Computed values

hexagonal close-packed Ni, +3% isotropic strain within the (0001) plane by PBE -> density of states within about 0.2 eV of the Fermi level 2.077 states/eV per atom, spin polarisation near the Fermi level -83.64 %, largest spin moment on one atom 0.694 μB; vs experimental value: unstrained Ni (fcc, Fm-3m): ordered moment 0.6 μB (for Ni, 0 K, neutron diffraction)
CrFe2Ni (P4mm) by PBE -> density of states within about 0.2 eV of the Fermi level 0.872 states/eV per atom, mean Fermi velocity 3.163 10⁵ m/s, spin polarisation near the Fermi level -6.01 %, largest spin moment on one atom 2.342 μB, Drude plasma energy (mean over directions) 5.120 eV, Drude plasma energy (in the basal plane) 5.485 eV
WCu (R3̄m), -2.25% isotropic strain within the (0001) plane by PBEsol -> density of states within about 0.2 eV of the Fermi level 0.564 states/eV per atom, mean Fermi velocity 6.344 10⁵ m/s, energy relative to the unstrained cell 28.45 meV/atom, mean in-plane stress, positive in tension -15.10 GPa
TaNbNi₂Al₄ (Cm), P = 7.5 GPa by PBEsol -> density of states within about 0.2 eV of the Fermi level 0.748 states/eV per atom
rock-salt LuS (Fm-3m) by AM05+SOC -> density of states within about 0.2 eV of the Fermi level 0.400 states/eV per atom, mean Fermi velocity 9.464 10⁵ m/s
SrHfCu₂Sb₄ (P4mm), P = 4 GPa by PBE -> density of states within about 0.2 eV of the Fermi level 0.357 states/eV per atom
KTaSe₃ (Pm3̄m) by PBEsol -> density of states within about 0.2 eV of the Fermi level 0.419 states/eV per atom
rock-salt ZrO (Fm-3m) by revPBE -> density of states within about 0.2 eV of the Fermi level 0.531 states/eV per atom
hexagonal CsCrCl₃ (P6₃/mmc), treated as non-magnetic by PBE -> density of states within about 0.2 eV of the Fermi level 1.967 states/eV per atom
InAlSb₂ (Amm2) by PBE+D3 -> density of states within about 0.2 eV of the Fermi level 0.458 states/eV per atom, mean Fermi velocity 7.210 10⁵ m/s
SnMoS₄ (P2/m) by r2SCAN+rVV10 -> density of states within about 0.2 eV of the Fermi level 0.388 states/eV per atom
Ta2WMo2 (Fmmm), -0.8% uniaxial strain along [001] by PBEsol -> density of states within about 0.2 eV of the Fermi level 0.547 states/eV per atom, energy relative to the unstrained cell 0.876 meV/atom, uniaxial stress, positive in tension -2.162 GPa
CoNiSi (Amm2), on the lattice of PtNiSi by r2SCAN -> density of states within about 0.2 eV of the Fermi level 0.539 states/eV per atom, spin polarisation near the Fermi level -61.90 %, largest spin moment on one atom 1.805 μB
VMoCSi (P3m1) by PBEsol -> density of states within about 0.2 eV of the Fermi level 0.751 states/eV per atom, mean Fermi velocity 2.491 10⁵ m/s, Drude plasma energy (mean over directions) 3.697 eV, Drude plasma energy (in the basal plane) 3.787 eV, Drude plasma energy (along c) 3.511 eV, resistivity times mean free path, ρλ (mean over directions) 11.55 10⁻¹⁶ Ω m²
Ti₂Fe₄SnC (R3̄m) by PBE (remark: doubtful) -> density of states within about 0.2 eV of the Fermi level 0.331 states/eV per atom
MoReSe4, sheet by PBE -> density of states within about 0.2 eV of the Fermi level 0.476 states/eV per atom
BiAlPAs (R3m) by AM05 -> density of states within about 0.2 eV of the Fermi level 0.288 states/eV per atom
GeZrSnS₆ (P3m1), lattice fixed to that of HfZrSnS₆ by SCAN -> density of states within about 0.2 eV of the Fermi level 0.527 states/eV per atom
IrCu (R3̄m) by optB88-vdW -> density of states within about 0.2 eV of the Fermi level 1.110 states/eV per atom, mean Fermi velocity 3.820 10⁵ m/s
SrCoPO₂ (P4/mmm) by revPBE -> density of states within about 0.2 eV of the Fermi level 0.776 states/eV per atom, spin polarisation near the Fermi level -36.95 %, largest spin moment on one atom 1.027 μB
TiMoN (I4̄m2) by WC -> density of states within about 0.2 eV of the Fermi level 0.544 states/eV per atom
HP-LaPtSn by rSCAN (remark: doubtful) -> density of states within about 0.2 eV of the Fermi level 0.277 states/eV per atom
PdNi (P3̄m1) by PBEsol -> density of states within about 0.2 eV of the Fermi level 1.967 states/eV per atom, mean Fermi velocity 2.041 10⁵ m/s, spin polarisation near the Fermi level -73.99 %, shear modulus (Hill average) 59.66 GPa, Young's modulus (Hill average) 163.3 GPa, elastic constant C11 301.8 GPa
Fe3NiN (Pm-3m), on the lattice of Fe3PdN by LDA -> density of states within about 0.2 eV of the Fermi level 1.366 states/eV per atom, spin polarisation near the Fermi level -35.81 %, largest spin moment on one atom 2.042 μB
simple cubic Si by PBE -> density of states within about 0.2 eV of the Fermi level 0.434 states/eV per atom, mean Fermi velocity 13.08 10⁵ m/s
Mg₂AgCd (Fm3̄m), +2% axial strain along [111] at fixed cross-section by LDA -> density of states within about 0.2 eV of the Fermi level 0.266 states/eV per atom, mean Fermi velocity 12.92 10⁵ m/s, energy relative to the unstrained cell 3.216 meV/atom, uniaxial stress, positive in tension 2.832 GPa
Cu₂Sb₂Te₅ (P3̄m1) by LDA (remark: doubtful) -> density of states within about 0.2 eV of the Fermi level 0.625 states/eV per atom
zinc-blende GaBi by PBE -> density of states within about 0.2 eV of the Fermi level 0.114 states/eV per atom
Fe₆GaSb (P6̄m2), AFM, alternating (0001) planes by PBE -> density of states within about 0.2 eV of the Fermi level 0.968 states/eV per atom, spin polarisation near the Fermi level 2.08 %, largest spin moment on one atom 2.157 μB, energy relative to the ferromagnetic start 155.4 meV per Fe atom
Hg₂BiCl (R3m) by revPBE+D3(BJ) -> density of states within about 0.2 eV of the Fermi level 0.251 states/eV per atom, mean Fermi velocity 4.139 10⁵ m/s
NiCu₇ (C2/m), -1.2% isotropic strain within the (001) plane by PBE -> density of states within about 0.2 eV of the Fermi level 0.385 states/eV per atom
Cs₂AuF₄ (I4/mmm), -1.2% isotropic strain within the (001) plane by LDA -> density of states within about 0.2 eV of the Fermi level 0.382 states/eV per atom